Computed values

cubic cesium tin(IV) bromide (No. 225) by HSE06@PBE => calculated smallest direct gap 2.478 eV
orthorhombic Sn2SiGeS8 (No. 47) by PBEsol => energy of formation -0.19 eV per atom
anti-CdI2-type Ti2O (P-3m1) by GFN1-xTB (tight binding) (remark: without LO-TO splitting) => top optical phonon 345 cm⁻¹
monoclinic Ga4Al2N3P3 (No. 8), -4.5% biaxial strain in the (100) plane by r²SCAN (remark: doubtful: so small a gap may close between the k-points) => calculated band gap 0.06 eV
hexagonal HfCrAlC (No. 186) by PET-OMat-S (machine-learned potential) (remark: without LO-TO splitting) => top optical phonon 624 cm⁻¹
CdSiMoO6 (P312), +1.2% uniaxial strain along [1-100] by PBEsol => energy relative to the unstrained cell 0.915 meV/atom, uniaxial stress, positive in tension 2.293 GPa
cubic ordered Nb0.5Ta0.5 (No. 221) by rSCAN => energy of formation 0.01 eV per atom
β-quartz silicon dioxide, -0.75% biaxial strain in the (10-10) plane by PBE (remark: doubtful) => hole mass (harmonic mean over directions) 2.813 m_e